## AuSn$_{2}$As$_{3}$ [Cc, #9]
r2SCAN+rVV10 results
resistivity times mean free path along worst axis: 255 ×10⁻¹⁶ Ω m²